{"compound": "cadmium indium molybdenum sulfide (Cd2In3Mo2S4)", "space_group": "P-3m1, #164", "method": "r2SCAN+rVV10", "crystallographic density Dx [g/cm3]": 6.42, "energy relative to competing phases [meV/atom]": 62, "E_coh [eV per atom]": 3.68, "electronic DOS g(EF) [per eV per atom]": 0.28}
{"compound": "BH6P", "space_group": "Pmn21, #31", "method": "r2SCAN+rVV10", "crystallographic density Dx [g/cm3]": 0.97, "energy relative to competing phases [meV/atom]": 45, "E_coh [eV per atom]": 3.07}
{"compound": "silver cadmium aluminum sulfide (AgCd2AlS4)", "space_group": "I-42m, #121", "method": "DFT-r2SCAN", "crystallographic density Dx [g/cm3]": 4.35, "energy relative to competing phases [meV/atom]": 0, "E_coh [eV per atom]": 3.41}
{"compound": "copper zinc oxide (CuZn4O5)", "space_group": "I-4, #82", "method": "r2SCAN+U", "crystallographic density Dx [g/cm3]": 5.78, "energy relative to competing phases [meV/atom]": 75}
{"compound": "AsIn3Te3", "space_group": "Cm, #8", "method": "r2SCAN+rVV10", "crystallographic density Dx [g/cm3]": 5.68, "energy relative to competing phases [meV/atom]": 9, "E_coh [eV per atom]": 3.04}
{"compound": "PtSnO4", "space_group": "Pnma", "method": "DFT-r2SCAN", "crystallographic density Dx [g/cm3]": 8.17, "energy relative to competing phases [meV/atom]": 106, "E_coh [eV per atom]": 4.52}
{"compound": "cesium lithium zinc telluride (CsLiZn2Te3)", "space_group": "P42/mmc, #131", "method": "r2SCAN+rVV10", "crystallographic density Dx [g/cm3]": 4.95, "energy relative to competing phases [meV/atom]": 78, "E_coh [eV per atom]": 2.72}
{"compound": "titanium niobium oxide (TiNbO4)", "space_group": "P21, #4", "method": "r2SCAN+U", "crystallographic density Dx [g/cm3]": 5.40}
{"compound": "tungsten oxide (W5O14)", "space_group": "Cmmm, #65", "method": "DFT-r2SCAN", "crystallographic density Dx [g/cm3]": 7.34, "energy relative to competing phases [meV/atom]": 14, "E_coh [eV per atom]": 6.49, "electronic DOS g(EF) [per eV per atom]": 0.14}
{"compound": "scandium rhodium antimonide (Sc3Rh4Sb3)", "space_group": "Imm2, #44", "method": "DFT-r2SCAN", "crystallographic density Dx [g/cm3]": 8.03, "energy relative to competing phases [meV/atom]": -39, "E_coh [eV per atom]": 5.17, "electronic DOS g(EF) [per eV per atom]": 0.27}
{"compound": "La2Zn6Si3", "space_group": "P-62m", "method": "DFT-r2SCAN", "crystallographic density Dx [g/cm3]": 6.14, "energy relative to competing phases [meV/atom]": -12, "E_coh [eV per atom]": 3.27, "electronic DOS g(EF) [per eV per atom]": 0.10}
{"compound": "AsGeMo", "space_group": "Cm, #8", "method": "DFT-r2SCAN", "crystallographic density Dx [g/cm3]": 7.99, "energy relative to competing phases [meV/atom]": 40, "E_coh [eV per atom]": 4.30, "electronic DOS g(EF) [per eV per atom]": 0.09}
{"compound": "strontium gadolinium thorium arsenide (SrGd2ThAs4)", "space_group": "P2/c, #13", "method": "DFT-r2SCAN", "crystallographic density Dx [g/cm3]": 7.06, "energy relative to competing phases [meV/atom]": 25, "E_coh [eV per atom]": 5.06}
{"compound": "AgBaFSe", "space_group": "P4/nmm, #129", "method": "DFT-r2SCAN", "crystallographic density Dx [g/cm3]": 6.33, "energy relative to competing phases [meV/atom]": -55, "E_coh [eV per atom]": 4.36}
{"compound": "BO3Sb", "space_group": "R-3c, #167", "method": "DFT-r2SCAN", "crystallographic density Dx [g/cm3]": 4.88, "energy relative to competing phases [meV/atom]": 179, "E_coh [eV per atom]": 5.27}
{"compound": "Ag2O4SiZn", "space_group": "I-4, #82", "method": "DFT-r2SCAN", "crystallographic density Dx [g/cm3]": 6.00, "energy relative to competing phases [meV/atom]": 13, "E_coh [eV per atom]": 4.51}
{"compound": "scandium hafnium nitride (Sc4HfN5)", "space_group": "I4/m, #87", "method": "DFT-r2SCAN", "crystallographic density Dx [g/cm3]": 6.25, "energy relative to competing phases [meV/atom]": -1, "E_coh [eV per atom]": 6.83, "electronic DOS g(EF) [per eV per atom]": 0.14}
{"compound": "ScHfPd6 intermetallic", "space_group": "Fm-3m, #225", "method": "DFT-r2SCAN", "crystallographic density Dx [g/cm3]": 11.39, "energy relative to competing phases [meV/atom]": -8, "E_coh [eV per atom]": 5.27, "electronic DOS g(EF) [per eV per atom]": 0.18}
{"compound": "niobium nitride (Nb6N7)", "space_group": "R-3, #148", "method": "DFT-PBEsol", "crystallographic density Dx [g/cm3]": 7.67, "energy relative to competing phases [meV/atom]": 62, "electronic DOS g(EF) [per eV per atom]": 0.29}
{"compound": "Cs6Ni3As2P4", "space_group": "Cmcm", "method": "DFT-r2SCAN", "crystallographic density Dx [g/cm3]": 4.47, "energy relative to competing phases [meV/atom]": 9, "E_coh [eV per atom]": 3.06}
{"compound": "cadmium titanium oxide (CdTi2O5)", "space_group": "Cmcm, #63", "method": "DFT-r2SCAN", "crystallographic density Dx [g/cm3]": 4.81, "energy relative to competing phases [meV/atom]": 50, "E_coh [eV per atom]": 5.87}
{"compound": "neodymium zinc silicide (NdZnSi)", "space_group": "P-6m2, #187", "method": "DFT-r2SCAN", "crystallographic density Dx [g/cm3]": 6.19, "energy relative to competing phases [meV/atom]": -42, "electronic DOS g(EF) [per eV per atom]": 0.47}
{"compound": "cobalt copper silicide (CoCuSi)", "space_group": "Pnma, #62", "system": "no spin", "method": "DFT-r2SCAN", "crystallographic density Dx [g/cm3]": 7.62, "E_coh [eV per atom]": 4.60, "electronic DOS g(EF) [per eV per atom]": 0.449}
{"compound": "scandium zinc oxide (Sc3ZnO)", "space_group": "Pm-3m, #221", "method": "DFT-r2SCAN", "crystallographic density Dx [g/cm3]": 4.37, "energy relative to competing phases [meV/atom]": -53, "E_coh [eV per atom]": 4.80, "electronic DOS g(EF) [per eV per atom]": 0.42}